{"compound": "CMgN2", "space_group": "R-3m", "system": "-1% biaxial strain parallel to (11-20)", "method": "HSE06", "calculated minimum direct energy gap [eV]": 5.832, "direction-averaged hole mass m_h (harmonic mean) [m_0]": 1.127, "E(ε) − E(0) [meV per atom]": 2.040, "average in-plane stress (tensile positive) [GPa]": -3.025}
{"compound": "AlCo3RhTi3", "space_group": "C2221", "method": "r2SCAN", "density of states within about 0.4 eV of the Fermi energy [states/eV per atom]": 0.464, "spin polarization P close to the Fermi level [%]": 74.47, "max. atomic spin moment m_s [μ_B]": 1.362}
{"compound": "Pb3SSe3Sn", "space_group": "Cm", "method": "PBEsol", "formation energy [eV per atom]": -0.5}
{"compound": "CoRh4Si2", "space_group": "R-3m", "system": "120° spiral magnetic order", "method": "optB86b-vdW", "net magnetic moment μ [μB/atom]": 0.0}
{"compound": "CuPd2Sn", "space_group": "P4/mmm", "system": "P = 4 GPa", "method": "PBEsol", "volume per atom [Å³ per atom]": 15}
{"compound": "Ga3Ti2Zn", "space_group": "Cmmm", "method": "HSE06", "volume per atom [Å³ per atom]": 15}
{"compound": "As4BIn4Sb", "space_group": "R3m", "method": "MACE-MPA-0 (machine-learned potential)", "remark": "without LO-TO splitting", "top zone-centre optical mode [cm^-1]": 460}
{"compound": "Ga3Sc2", "space_group": "Immm", "method": "PET-OMAD-S (machine-learned potential)", "volume per atom [Å³ per atom]": 18}
{"compound": "C2N4Si", "space_group": "Pn-3m", "system": "+3% biaxial (001) strain at constant perpendicular cell length", "method": "mBJ", "remark": "doubtful", "direction-averaged hole mass m_h (harmonic mean) [m_0]": 1.192}
{"compound": "La2TiZnAs2O2", "space_group": "P-4m2", "system": "+0.75% uniaxial strain along [100]", "method": "r2SCAN", "density of states within about 0.2 eV of the Fermi energy [states/eV per atom]": 0.488, "E(ε) − E(0) [meV per atom]": 0.462, "σ (uniaxial, tension positive) [GPa]": 0.979}
{"compound": "HfInN4Zr4", "space_group": "Cm", "method": "r2SCAN", "density of states within about 0.2 eV of the Fermi energy [states/eV per atom]": 0.427}
{"compound": "As3Ga7N3Sb", "space_group": "Imm2", "system": "under uniaxial strain of +2% in the [100] direction", "method": "SOGGA11", "volume per atom [Å³ per atom]": 18}
{"compound": "Sn3HfSSe7", "space_group": "Cm", "system": "+1% uniaxial strain along [010], other dimensions held", "method": "r2SCAN", "calculated minimum direct energy gap [eV]": 0.669}
{"compound": "InAl6Sb7", "space_group": "R3", "method": "SCAN+rVV10", "calculated band-gap energy [eV]": 1.3}
{"compound": "CsReCl6", "space_group": "R-3m", "system": "at 2 GPa", "method": "PBEsol+SOC", "net magnetic moment μ [μB/atom]": 0.2}
{"compound": "La2O2Sc", "space_group": "I4/mmm", "method": "PBEsol", "calculated band-gap energy [eV]": 0.0}
{"compound": "CoInPt6", "space_group": "P4/mmm", "system": "-1% biaxial strain parallel to (001)", "method": "PBEsol+DMFT", "remark": "not the ground state", "largest lasting magnetic moment of any d shell in the paramagnetic regime [μ_B]": 1.656, "largest instantaneous d-shell magnetic moment [μ_B]": 1.917, "quasiparticle mass enhancement 1/Z": 2.323}
{"compound": "O3Sc2", "space_group": "Pbca", "method": "DD-r2SCANH", "calculated band-gap energy [eV]": 6.6, "measured": "O3Sc2 (cubic, Ia-3): band gap 6.0 eV"}
{"compound": "Co6Pd2SbSn3", "space_group": "Pmm2", "method": "r2SCAN", "density of states within about 0.4 eV of the Fermi energy [states/eV per atom]": 0.685, "spin polarization P close to the Fermi level [%]": -44.72, "max. atomic spin moment m_s [μ_B]": 1.583}
{"compound": "AlV2", "space_group": "I4/mmm", "method": "HSEsol", "calculated band-gap energy [eV]": 0.0}
{"compound": "AuPt9Sn2", "space_group": "P4/mmm", "system": "+1% biaxial strain parallel to (001)", "method": "HSE06", "volume per atom [Å³ per atom]": 16}
{"compound": "In4GaScN6", "space_group": "P3", "method": "GFN1-xTB (tight binding)", "remark": "without LO-TO splitting", "top zone-centre optical mode [cm^-1]": 550}
{"compound": "Br5ClHfK2", "space_group": "I4mm", "system": "lattice parameters set to Rb2HfClBr5 values", "method": "HSE06", "average nearest-neighbour interatomic distance [Å]": 2.833, "mean K-site bond distance (CN = 12) [Å]": 3.824}
{"compound": "ordered VPtSe3.5Te0.5", "space_group": "P3m1", "system": "FM ordering", "method": "r2SCAN", "density of states within about 0.4 eV of the Fermi energy [states/eV per atom]": 0.438, "spin polarization P close to the Fermi level [%]": 69.22, "max. atomic spin moment m_s [μ_B]": 1.544}
{"compound": "Mg3Nb2O8", "space_group": "C2/m", "method": "r2SCAN", "volume per atom [Å³ per atom]": 12}
{"compound": "N3Sc2Ti", "space_group": "Cmcm", "method": "r2SCAN+D3(BJ)", "density of states within about 0.4 eV of the Fermi energy [states/eV per atom]": 0.220}
{"compound": "ordered Ba0.5Sr0.5Co2P4", "space_group": "P4/mmm", "system": "+2% biaxial strain parallel to (001)", "method": "r2SCAN", "volume per atom [Å³ per atom]": 17}
{"compound": "Cd2Pb3Se5", "space_group": "R-3m", "system": "+2% uniaxial deformation along [11-20], cell otherwise fixed", "method": "HSE06", "calculated minimum direct energy gap [eV]": 0.981, "E(ε) − E(0) [meV per atom]": 2.523, "σ (uniaxial, tension positive) [GPa]": 1.626}
{"compound": "Bi2NPZn6", "space_group": "Fm-3m", "method": "vdW-DF2", "volume per atom [Å³ per atom]": 21}
{"compound": "cubic antiperovskite OSiSr3", "space_group": "Pm-3m", "method": "MACE-MPA-0 (machine-learned potential)", "bulk modulus [GPa]": 45}
{"compound": "delafossite CuAlO2", "space_group": "R-3m", "method": "PBEsol", "m_e* [m_0]": 0.67}
{"compound": "AuGaO2", "space_group": "P63/mmc", "method": "PBEsol", "crystal density [g/cm3]": 10.35, "average nearest-neighbour interatomic distance [Å]": 2.018, "length of lattice vector a [Å]": 3.001, "c [Å]": 12.29, "mean Au-site bond distance (CN = 2) [Å]": 2.076}